Computed values

## CdTe (F-43m), 30° Shockley partials, b = 1/6⟨112⟩, ξ ∥ ⟨110⟩, (111) glide plane, most favourable core geometry identified, periodic array of dipoles with cores spaced 22 Å
r²SCAN results
remark: not checked against measurements
shortest Cd-Te bond length at the Cd core: 2.75 Å
longest Cd–Te bond length in the Cd dislocation core: 2.91 Å